Formula & System & Functional & Remark & Result \\
\hline
alpha-cristobalite SiO2 (101) surface carrying 4.9 × 10¹⁴ single silanols/cm² & band of the Mo-O stretch of O bonded to Mo and Si (mixed with the Si-O stretch of O bonded to Mo and Si; one mode per cell) at the reacting site before the step O-MoCl4* + AlMe3 → O-MoMeCl3* + AlMe2Cl (earlier: MoCl5 binds at O-H and loses Cl as HCl), cell area 1.6 nm² & rev-vdW-DF2 & not checked against measurements & out-of-plane IR intensity per cell 350 km/mol \\
Ru(0001) (clean) & band of the W-C stretch of C bonded to O, Ru and W (mixed with the skeletal bend at C bonded to O and W; skeletal bend at W bonded to four C and four Ru; 2 modes per cell) at the reacting site after the step W(CO)5* → W(CO)4* + CO* (earlier: W(CO)6 dissociates at its bond to CO), cell area 1.0 nm² & r²SCAN+rVV10 & not checked against measurements; the product may have lower forms & out-of-plane IR intensity per cell 8.6 km/mol \\
Al(111) (clean) & band of the rock of CH3 bonded to Si (mixed with the antisymmetric Si-C stretch of CH3 bonded to Si; the 2nd highest in wavenumber of 3 such; 2 modes per cell) at the reacting site after the step SiMe3(NMe2) → SiMe3* + NMe2*, cell area 1.1 nm² & DFT-PBEsol & not checked against measurements; the product may have lower forms & out-of-plane IR intensity per cell 0.3 km/mol \\
amorphous InGaZnO4 with 6.9 OH per nm² & band of the rock of CH3 bonded to Al (the lower in wavenumber of 2 such; 2 modes per cell) at the reacting site before the step O-H* + O-AlMe2* → (O)2AlMe* + CH4 (earlier: AlMe3 monomer binds at O-H and loses Me as CH4), 1.2 nm² cell & DFT-PBEsol & not checked against measurements; one small patch, and a learned potential made the glass & out-of-plane IR intensity per cell 8.2 km/mol \\
clean Si(001)-2×1 & band of the antisymmetric Ge-H stretch of GeH2 bonded to Ge (mixed with the antisymmetric Ge-H stretch of GeH2 bonded to two Ge; one mode per cell) at the reacting site after the step Ge2H6(g) → Ge2H5* + H* (at the two atoms of one dimer (bare Ge and bare Ge)), 2.4 nm² cell & DFT-PBEsol & not checked against measurements; the product may have lower forms & out-of-plane IR intensity per cell 29 km/mol \\
OH-covered monoclinic HfO2(-111) (2.3 terminal OH nm⁻², 2.3 bridging OH nm⁻²) & band of the Hf-F stretch of F bonded to Hf and Mo (one mode per cell) at the reacting site after the step O-MoF5* + H2O → O-MoF4(OH)* + HF (earlier: MoF6 binds at O-H and loses F as HF), cell area 1.3 nm² & rev-vdW-DF2 & not checked against measurements; other bonds also changed, which the equation doesn't show; the product may have lower forms; less sure, as it couples to atoms that were held & out-of-plane IR intensity per cell 4.2 km/mol \\
β-phase Si3N4 (0001) surface with areal densities of 6.0 NH2/nm² and 6.0 NH/nm² & band of the symmetric N-H stretch of NH2 bonded to Hf (one mode per cell) at the reacting site before the step N-Hf(NH2)(NEtMe)2* + NH3 → N-Hf(NH2)2(NEtMe)* + HNEtMe (earlier: Hf(NEtMe)4 binds at N-H and loses NEtMe as HNEtMe, then NH3 replaces the grafted group's NEtMe with NH2, releasing HNEtMe), cell area 1.5 nm² & DFT-PBEsol & not checked against measurements; rough, from few k-points & integrated IR absorption intensity per cell, summed over both in-plane polarisations 4.5 km/mol \\